Within r2SCAN+U, NpAm2O6 [P-3m1, no. 164] is found to have a net magnetic moment μ of 1.44 Bohr magnetons per atom.
Ca3In [P63/mmc, no. 194] was studied in r²SCAN, where its imaginary dielectric function ε2 (interband only) at 3 eV equals 6.1 and its imaginary dielectric function ε2 (interband only) at 5 eV equals 5.3.
Within r2SCAN+U, Fe2ScSnO6 [P1, no. 1] is found to have a net magnetization of 0.10 T.
Ti3SBr6Cl [P3m1, no. 156] was studied in r2SCAN+U+rVV10, where its VB1–VB2 splitting in the spin channel of the VBM equals 0.02 eV.
Sc4S [R-3m, no. 166] was studied in r²SCAN, where its Sc 3d contribution to N(EF) in states per eV per Sc atom equals 0.79 and its S 3p contribution to N(EF) in states per eV per S atom equals 0.030.
Within r²SCAN, ZrPd9Al2 [P4/mmm, no. 123] is found to have a Zr 4d contribution to N(EF) in states per eV per Zr atom of 0.36, a Pd 4d contribution to N(EF) in states per eV per Pd atom of 0.50 and an Al 3p contribution to N(EF) in states per eV per Al atom of 0.14.
Within r²SCAN, ZrRh3Si2 [C2/m, no. 12] is found to have an imaginary dielectric function ε2 (interband only) at 3 eV of 15 and an imaginary dielectric function ε2 (interband only) at 5 eV of 8.6.
Bi2MoO6 [I-42m, no. 121] was studied in r²SCAN, where its ab-plane effective electron mass equals 0.91 mₑ and its electron effective mass along c equals 0.76 mₑ.